First-principles data

Within DFT (r2SCAN), a (11-20) film of PbSnTe2 (about 9 Å thick ({110} on the underlying cubic axes)) is found to have an electron affinity of 3.84 eV. Within DFT (PBEsol), a thin (100)-oriented layer of Ti5Sn (~8 Å thick, outermost Ti replaced by Nb) is found to have a mean distance to the nearest neighbour of 2.785 Å, a height between the outermost atoms of 6.557 Å and a distance from a replaced site to the nearest atom of the rest of the film of 2.726 Å. A neutral Sn-on-Ge antisite defect (Sn_Ge) (site 1 of 3) in SnGe in P-6m2, no. 187 (supercell size: 36 atoms, chemical potential limit: Ge-rich) was studied in SevenNet-l3i5 (machine-learned potential), where its defect formation energy equals 0.06 eV. Zn5SeTe4 in I-4, no. 82 was studied in hybrid DFT (HSE06), where its calculated band gap equals 2.20 eV. A (0 0 1)-oriented surface of Ba2SrS3 in Immm, no. 71 (film thickness 13.2 Å) was studied in hybrid DFT (HSE06), where its mean distance to the nearest neighbour equals 3.033 Å, its distance between the film's outermost nuclei equals 10.86 Å and its shortest distance between two atoms equals 2.940 Å. Within DFT (r2SCAN), TiTa4Mo5 in P4/mmm, no. 123 is found to have an energy of formation of -0.16 eV/atom. Within hybrid DFT (HSE06), a (0 1 0)-oriented surface of Ti3Ru3Ni2Al2 in Amm2, no. 38 (film thickness 4.1 Å) is found to have a calculated band gap of 0.00 eV. Within r2SCAN+SOC, the (110) surface of Sn3Te in P4/mmm (6.1 Å film) (remark: doubtful) is found to have a density of states within about 0.2 eV of the Fermi level of 0.512 states/eV per atom.